Calculated properties

1. atomic oxygen on the Ru monolayer supported on Ir(111): r2SCAN (VASP, four layers) O adsorption energy at 1/4 ML -3.06 eV, O adsorption energy from 1/4 to 1/2 ML -2.46 eV, O adsorption energy from 1/2 to 1 ML -1.94 eV
2. O-covered V(110): HSE06 (our DFT code, free layers: 2, layers: 4) O adsorption energy at 1/4 ML -5.42 eV, O adsorption energy from 1/4 to 1/2 ML -4.69 eV, O adsorption energy from 1/2 to 1 ML -3.61 eV, change in work function at 1/4 ML -0.36 eV
3. oxygen on a monolayer of Ir on Ir on Pd(111) at +0.6% strain: the mean of r2SCAN and BEEF-vdW O adsorption energy at 1/4 ML -1.81 eV, O adsorption energy from 1/4 to 1/2 ML -1.48 eV, O adsorption energy from 1/2 to 1 ML -0.768 eV, change in work function at 1/4 ML 0.11 eV, upright O vibration at 1/4 ML 417 cm⁻¹, energy of swapping the top two layers under oxygen 0.00 eV/atom
4. O on Zr(0001) under +2% strain: PET-MAD (a learned potential) O adsorption energy at 1/4 ML -7.21 eV, O adsorption energy from 1/4 to 1/2 ML -6.86 eV, O adsorption energy from 1/2 to 1 ML -6.68 eV, upright O vibration at 1/4 ML 448 cm⁻¹
5. oxygen adsorbed on a Zn bilayer on Rh(111): PET-MAD (a learned potential) O adsorption energy at 1/4 ML -3.00 eV, O adsorption energy from 1/4 to 1/2 ML -2.71 eV, O adsorption energy from 1/2 to 1 ML -0.233 eV, upright O vibration at 1/4 ML 375 cm⁻¹
6. O adsorbed on monolayer Tc on Pt/Ru(0001): PET-MAD (a learned potential) O adsorption energy at 1/4 ML -4.68 eV, O adsorption energy from 1/4 to 1/2 ML -4.28 eV, O adsorption energy from 1/2 to 1 ML -3.91 eV, upright O vibration at 1/4 ML 505 cm⁻¹
7. O on Cu(111) under +5% strain: the mean of r2SCAN and BEEF-vdW O adsorption energy at 1/4 ML -1.78 eV, change in work function at 1/4 ML 1 eV, upright O vibration at 1/4 ML 400 cm⁻¹, energy of swapping the top two layers under oxygen 0.00 eV/atom
8. -2%-strained Re/Pt/Pd(111) surface (one Re layer) with adsorbed oxygen: r2SCAN (our DFT code, four layers) O adsorption energy at 1/4 ML -3.48 eV, change in work function at 1/4 ML -0.17 eV
9. O adsorbed on monolayer W on Rh/Os(0001): PET-MAD (a learned potential) O adsorption energy at 1/4 ML -5.17 eV, O adsorption energy from 1/4 to 1/2 ML -5.27 eV, O adsorption energy from 1/2 to 1 ML -4.71 eV, upright O vibration at 1/4 ML 543 cm⁻¹
10. O/Tc/W/Tc(0001) at +7.5% strain: the mean of r2SCAN and BEEF-vdW O adsorption energy at 1/4 ML -3.97 eV, O adsorption energy from 1/4 to 1/2 ML -3.74 eV, O adsorption energy from 1/2 to 1 ML -2.67 eV, upright O vibration at 1/4 ML 446 cm⁻¹, energy of swapping the top two layers under oxygen -0.097 eV/atom
11. atomic oxygen on the Mo monolayer supported on Re(0001): RPA (VASP) O adsorption energy at 1/4 ML -3.94 eV
12. oxygen on Al(111) at +6% strain: RPA (VASP, free layers: 2, k points: 12, layers: 4) O adsorption energy at 1/4 ML -4.58 eV
13. O-covered Ir(111): the mean of r2SCAN and BEEF-vdW O adsorption energy at 1/4 ML -1.59 eV, O adsorption energy from 1/4 to 1/2 ML -1.30 eV, O adsorption energy from 1/2 to 1 ML -0.33 eV, change in work function at 1/4 ML 0.24 eV, upright O vibration at 1/4 ML 487 cm⁻¹, energy of swapping the top two layers under oxygen 0.00 eV/atom
14. adsorbed oxygen on a single-layer Zn skin on Ru(0001) (slab strained by +3%): PET-MAD (a learned potential) O adsorption energy at 1/4 ML -3.37 eV, O adsorption energy from 1/4 to 1/2 ML -2.93 eV, O adsorption energy from 1/2 to 1 ML -0.848 eV, upright O vibration at 1/4 ML 403 cm⁻¹
15. O on Pd(111) under +3.5% strain: PET-MAD (a learned potential) O adsorption energy at 1/4 ML -2.42 eV, O adsorption energy from 1/4 to 1/2 ML -1.85 eV, O adsorption energy from 1/2 to 1 ML -0.592 eV, upright O vibration at 1/4 ML 420 cm⁻¹
16. adsorbed oxygen on a single-layer Ti skin on Re(0001) (slab strained by +2%): HSE06 (VASP, free layers: 2, layers: 4) O adsorption energy at 1/4 ML -6.79 eV